First-principles data

Ni2Al3 (P-3m1), Br trapped at a vacancy of Al, the lowest of the inequivalent Al sites | RPBE on rescaled r²SCAN geometries (remark: not checked against measurements; the lowest interstitial has a host atom off its site, which may take a high barrier to reach; includes the vacancy's move to another kind of site) | log10 of the vacancy concentration per host atom required to trap 50% of the Br at 100 °C: -39.3 | log10 of the vacancy concentration per host atom required to trap 50% of the Br at 400 °C: -22.0 | log10 of the vacancy concentration per host atom required to trap 50% of the Br at 800 °C: -13.9
zinc-blende InP (F-43m), Ga on P's site, charge +4 | r²SCAN (remark: such values missed their lab check, which had only other elements; one k-point can split like atoms by about 0.3 eV) | initial-state chemical shift of the In 3d binding energy with respect to the defect-free host, averaged over 3 atoms located 2.8 Å from the center of the defect: 1.51 eV | initial-state chemical shift of the P 2p binding energy with respect to the defect-free host, averaged over 3 atoms located 3.3 Å from the center of the defect: 1.29 eV | initial-state shift in In 3d core-electron binding energy (ΔCEBE) from its perfect-crystal value, for a single atom 4.1 Å from the defect center: 1.42 eV | initial-state chemical shift of the In 3d binding energy with respect to the defect-free host, averaged over 3 atoms located 4.2 Å from the center of the defect: 1.03 eV | initial-state chemical shift of the P 2p binding energy with respect to the defect-free host, averaged over 5 atoms located 4.4 Å from the center of the defect: 1.02 eV
dissociation of adsorbed CH3OH into adsorbed CH3O and H on Mo(321) with 1.2 preadsorbed ethylbenzene molecules per nm², 1.67 nm² cell, PhEt: ethylbenzene | optB88-vdW//rev-vdW-DF2 (remark: the same calculation in rev-vdW-DF2 missed its lab check on clean surfaces' barriers) | forward activation barrier from the adsorbed reactant: 0.26 eV | reverse Ea relative to isolated adsorbed products: 2.14 eV
amorphous In-Ga-Zn-O (In:Ga:Zn = 2:1:1), O atom (bonded to 3 In and 1 Ga; 2.92 Å from the defect) at an O vacancy with one H 2.1 Å away (charge -1; as H on metal; the missing O was bonded to 2 In and 1 Ga; the metals nearest to the vacant site are Ga at 1.5 Å, In at 1.7 Å, In at 2.3 Å, Ga at 3.8 Å and In at 3.9 Å) | HSE06 on r²SCAN geometries (remark: such values missed their lab check; a learned potential made the glass; metals trap two of the electrons, and in HSE06 such forms are almost never as stable as charge +1) | oxygen-17 quadrupolar coupling C_Q: 1.55 MHz
H2O adsorbed on Al/Cu-terminated θ-CuAl2(101) | rev-vdW-DF2 (remark: this method missed its lab check on binding energies) | Gibbs adsorption energy within the harmonic approximation at 200 °C and 10 Pa: 0.55 eV | Gibbs adsorption energy within the harmonic approximation at 300 °C and 10 Pa: 0.77 eV | Gibbs adsorption energy within the harmonic approximation at 400 °C and 10 Pa: 0.99 eV
wurtzite GaN, gallium-site potassium (K_Ga), charge -1, spin 1/2, about Cs symmetry, nucleus: Ga with 4 N at 1.93 to 1.96 Å, 1.96 Å from the atom with the most spin | HSE | nuclear quadrupole coupling constant (NQCC) of gallium-69: 21.2 MHz | quadrupolar asymmetry parameter ηQ: 0.12 | Voronoi spin population of the atom: -0.004 electrons | local s-channel spin population (PAW-sphere projection): -0.005 electrons | site-projected net spin of p character (PAW sphere): -0.012 electrons | d contribution to the site's PAW-sphere spin magnetisation: 0.009 electrons
clean (010) surface of the β polymorph of Ga2O3, band of the antisymmetric C-H stretch of CH3 bonded to N (the higher in wavenumber of 2 such; 2 modes per cell) at the reacting site after the step SiMe3(NMe2) → SiMe3* + NMe2*, 1.4 nm² per periodic cell | r²SCAN+rVV10 (remark: the product may have lower forms) | average length of the stretching bonds: 1.089 Å | k∥ (Cartesian, interatomic, along the bond): 31.0 eV/Å²
elementary step (CH3)2NNH2* → N(CH3)2* + NH2* over Ru(0001) in the presence of 2.9 preadsorbed CH2CHCH2 species per nm², slab cell with a surface area of 1.02 nm² | r²SCAN+rVV10//rev-vdW-DF2 (remark: the same calculation in rev-vdW-DF2 missed its lab check on clean surfaces' barriers; any barrier to entering the layer is left out) | ETS − E(gas-phase reactant): -0.83 eV
alpha-quartz SiO2, lithium–nitrogen defect pair (Li_i–N_O), global-minimum configuration found for each charge state | HSE (remark: not checked against measurements) | change in defect formation energy at -1.5% volumetric strain under hydrostatic deformation, charge state 0: 38 meV | change in defect formation energy at +1.5% volumetric strain under hydrostatic deformation, charge state 0: -38 meV | ΔE_form (-2% biaxial strain, (001) plane, q = 0): 119 meV | ΔE_form (+2% biaxial strain, (001) plane, q = 0): -115 meV | change in defect formation energy at -1% strain under uniaxial stress along [100] for charge state 0, most favorable orientation: 22 meV | change in defect formation energy at +1% strain under uniaxial stress along [100] for charge state 0, most favorable orientation: -38 meV
amorphous In-Ga-Zn oxide (In:Ga:Zn = 2:1:3), O atom (neighbours Zn at 2.06 Å (which has 6 O), In at 2.10 Å (5 O), Zn at 2.11 Å (5 O), In at 2.37 Å (6 O)), defect-free, quenched sample 2, 1 eV broadening, energy scale calibrated to ZnO's measured peak | LAK with a full core hole on r²SCAN geometries (remark: such values missed their lab check; a learned potential made the glass) | O K-edge onset energy (σ = 0.25 Mb): 531.03 eV | O K-edge XAS intensity-weighted average energy (IWAE, 528–548 eV): 538.14 eV | energy of the 1st of 2 peaks in the oxygen K-edge X-ray absorption spectrum: 534.0 eV | energy of the 2nd of 2 maxima in the oxygen K-edge X-ray absorption spectrum: 540.1 eV
dissociation of adsorbed IrCl(CO)3 into adsorbed Ir(CO)3 and Cl on NH-precovered Ir(111) (5.8 NH per nm²), slab cell with a surface area of 1.03 nm² | r²SCAN+rVV10//rev-vdW-DF2 (remark: the same calculation in rev-vdW-DF2 missed its lab check on clean surfaces' barriers; the saddle has no imaginary mode on a rigid slab) | ETS − E(gas-phase reactant): -3.00 eV | change in apparent activation energy relative to the clean surface, both measured from the gas phase: 0.76 eV
O vacancy in amorphous In–Ga–Zn–O with a cation ratio In:Ga:Zn of 4:1:1, EF at the CBM, referenced to ½O2 | HISS (remark: a learned potential made the glass; not checked against measurements) | standard deviation of the site-dependent formation energy for the charge state q = +2: 0.57 eV